r²SCAN+rVV10 predicts that the reaction [C5H12O2Si]H* + RuO4 → [C5H12O2Si]ORuO2(OH)* at a full inhibitor layer of trimethoxy(propyl)silane (bound by Si(nPr)(OMe)3 + H* → SiC5H13O2* + CH4O; 2.8 per nm²) on amorphous SiO2 with 4.1 OH per nm² (1.45 nm² cell) (remark: an unconfirmed saddle; one patch of a glass that a learned potential made; the slab has a lower form) has a TS bond length of the reacting H–O pair of 1.13 Å, a TS bond length of the reacting C–O pair of 2.62 Å and a TS bond length of the reacting C–H pair of 1.45 Å.